Within r2SCAN+rVV10, a (100)-oriented pyrite-type MnTe2 surface (Te termination above Mn) is found to have an outward shift δz of outer Te atoms with respect to mid-slab of 0.08 Å.
Within HSE, the (21-30) surface of MgZn7O8 in P3m1 (ending in ZnO (out of MgZnO2) over half a plane of Zn2O2, half a plane of Zn2O2, half a plane of Zn2O2 and MgZnO2, from the bulk band edges) is found to have a VBM depth below vacuum of 7.0 eV.
A pair of Pd_Y and Y_Pd antisite defects in Y2Pd in Pnma, No. 62 (charge: 0) was studied in r²SCAN, where its total energy change on exchanging the positions of two nearby atoms equals 2.31 eV.
Diffusion of interstitial Ag in AgAl3As2Te2 in P-4m2, No. 115 (ion charge: 1, path: the easiest that leads in all three directions) was studied in r2SCAN+rVV10 on a learned potential's paths, where its 3D migration barrier equals 1.24 eV.
Within r2SCAN+rVV10, the (10-17) surface of LaAgTeS in R-3m (ending in Ag over La, from the bulk band edges) is found to have a conduction band minimum below the vacuum level of 2.8 eV.
A P-on-Si substitution in Ga4SiO8 in C2/m, No. 12 was studied in DD-RSH-CAM, where its (0/1+) charge transition level above the VBM equals 5.05 eV, its (0/1+) charge transition level below the CBM equals 1.27 eV, its (1-/0) charge transition level above the VBM equals 5.68 eV and its (1-/0) charge transition level below the CBM equals 0.64 eV.
Within HSE, a Cd antisite on the Pd site in CdPdF6 in R-3, No. 148 (remark: further charges may be stable) is found to have a (1-/0) charge transition level above the VBM of 1.44 eV, a (1-/0) charge transition level below the CBM of 2.64 eV, a (2-/1-) charge transition level above the VBM of 2.62 eV and a (2-/1-) charge transition level below the CBM of 1.46 eV.
Within HSE, Mn on Mg's site in Mg2Al2Se5 in P-3m1 is found to have a (0/1+) charge transition level above the VBM of 0.26 eV and a (0/1+) charge transition level below the CBM of 1.87 eV.
Within DD-RSH-CAM, an interstitial H atom in Li5TaO5 in C2/m, No. 12 is found to have a (1-/1+) charge transition level above the VBM of 4.63 eV and a (1-/1+) charge transition level below the CBM of 2.67 eV.
Within HSE, a Zr-on-Al substitution next to a missing Al atom in AlN (remark: another spin is within 0.1 eV) is found to have a magnetic moment (q = +2) of 2 μB and a magnetic moment (q = +1) of 3 μB.
Within r2SCAN with HSE06 band edges, F on O's site in K2Pb(OH)6 in R-3 (in equilibrium with the phases into which the crystal would decompose) is found to have a charge-state +1 formation energy (EF at the VB maximum) of -1.82 eV, a charge-state -1 formation energy (EF at the VB maximum) of 4.19 eV, a charge-state -2 formation energy (EF at the VB maximum) of 8.13 eV and a charge-state -3 formation energy (EF at the VB maximum) of 11.93 eV.
The (114) surface of MgCdS2 in P-4m2 (ending in MgCdS2 over MgCdS2, from the bulk band edges) was studied in r²SCAN, where its VBM depth below vacuum equals 6.5 eV.
Within HSE, the (110) surface of Gd3Y13O24 in C2 (ending in YO3 over 2 Y, from the bulk band edges) is found to have a conduction band minimum below the vacuum level of 0.2 eV.
Within r²SCAN, a (110)-oriented cubic Laves phase SrPd2 surface in Fd-3m, No. 227 (a half-occupied layer of Pd termination above SrPd) is found to have an outward shift δz of outer Pd atoms with respect to mid-slab of -0.21 Å.
Within r2SCAN with HSE06 band edges, a missing O atom in 1:2 ordered perovskite Ba3MgTa2O9 (site 6i at 0.17 0.83 0.68, in the growth that favours it most) (remark: further charges may be stable) is found to have a charge-state +2 formation energy (EF at the VB maximum) of -6.14 eV, a charge-state +1 formation energy (EF at the VB maximum) of -2.73 eV and a charge-state 0 formation energy (EF at the VB maximum) of 1.48 eV.
Within r²SCAN, a neutral missing Se atom in ordered Mg0.25Zn0.75Se in P-43m, No. 215 (Se-rich) is found to have a defect formation energy of 4.0 eV.
a (0001)-oriented Cs6K3AlSb4 surface in P6_3/mmc, No. 194 (a half-occupied layer of Cs termination above Sb, from the bulk band edges) was studied in HSE, where its VBM depth below vacuum equals 2.5 eV.
Within r²SCAN, a (011)-oriented MgB2C2 surface in Pnnm, No. 58 (C termination above B) is found to have a mean tensile surface stress (τ11 + τ22)/2 of -0.9 N/m.
Within r²SCAN, Magnéli phase V6O11 is found to have a minimum V–O interatomic distance of 1.72 Å.
a (001)-oriented Ca2MnTa2O8 surface in C2/c, No. 15 (a half-occupied layer of O termination above 2 O, O, Ca2MnTa2, O, 2 O, 2 O and 2 O) was studied in r2SCAN+U, where its magnetic moment within the atomic spheres of the uppermost Mn atoms equals 4.11 μB.
Within HSE, a (001)-oriented CuInSiTe4 surface in I-4, No. 82 (a half-occupied layer of Te termination above Si, from the bulk band edges) is found to have a VBM depth below vacuum of 5.6 eV.
A dilute Zr-on-Sc substitution in Sc5S6 in C2/m, No. 12 was studied in r²SCAN, where its E_sol at the solubility limit equals 0.25 eV and its volume change ΔV equals -0.6 Å³ per solute atom.
a (11-20)-oriented Ca3BiO6 surface in R-3, No. 148 (O termination above O and, on the other side, O termination above Ca, O and Ca) was studied in r²SCAN, where its averaged surface energy E_surf equals 0.77 J/m^2 and its directionally averaged mean tensile surface stress f equals 0.1 N/m.
a (11-20)-oriented NaLi2Ru6O12 surface in P-6, No. 174 (Li (out of NaLi2) termination above O) was studied in r²SCAN, where its workfunction equals 5.0 eV.